First-principles data

r²SCAN+rVV10 run on RuLa6Te5 in C2/m finished: Te 5s PDOS per atom integrated over occupied states = 1.6, mean energy of the filled tellurium 5s states measured from the Fermi level = -11.93 eV, Te 5p PDOS per atom integrated over occupied states = 4.5, mean energy of the filled tellurium 5p states measured from the Fermi level = -3.65 eV
DFT (r2SCAN) run on CaMn3N3 in P21/m finished: Mn 3d PDOS per atom integrated over occupied states = 5.3, mean energy of the filled manganese 3d states measured from the Fermi level = -3.29 eV, N 2p PDOS per atom integrated over occupied states = 4.4, mean energy of the filled nitrogen 2p states measured from the Fermi level = -4.52 eV